Simulation summary

formula	symmetry	case	theory	volume [Å^3/atom]
Pd2Cu	Cmcm	8 GPa	EAM (force field)	13.3